r2SCAN gives Ca2 Cd1 S5 Zn2 in I-4m2, tetragonal a magnetic moment of 0.00 μB/atom. r2SCAN gives KAgSn3 in I4mm a density of 5.81 g/cm³, an energy above competing phases of 11 meV/atom, a cohesive energy of 2.84 eV/atom and a states at Fermi level of 0.35 per eV per atom. r2SCAN gives Ti2NbAl5 in P4/mmm a computed band gap of 0.00 eV. r2SCAN predicts that Cu4 In1 Mg1 in F-43m, cubic has a density of 7.66 g/cm³, an energy above competing phases of -22 meV/atom, a cohesive energy of 3.40 eV/atom and a states at Fermi level of 0.43 per eV per atom. r2SCAN predicts that Al1 Pa1 Pt2 in Fm-3m, cubic has a formation energy of -0.88 eV/atom. r2SCAN predicts that the Fe1 Sn2(101) surface in I4/mcm, tetragonal has a surface energy of 0.75 J/m2. r2SCAN predicts that the Al4 Cd1 P4 Se1(010) surface in Cm, monoclinic has an ionization potential of 5.85 eV. r2SCAN+rVV10 gives the (11-20) surface of ErCl3 in P63/mmc a surface energy of 0.07 J/m2. HSE06 gives Pb2TiO4 in Pnma a computed band gap of 3.54 eV. HSE06 predicts that As4 Ba3 in Fdd2, orthorhombic has a computed band gap of 1.01 eV. HSE06, on the structure from B3LYP, of the electrons alone, at long wavelengths predicts that Ba2 N2 Zn1 in I4/mmm, tetragonal has a refractive index in HSE06 of 2.358 and a birefringence in HSE06 of 0.463. r2SCAN+rVV10 gives Ge1 Li1 Mg1 Na1 in F-43m, cubic a bulk modulus of 40 GPa.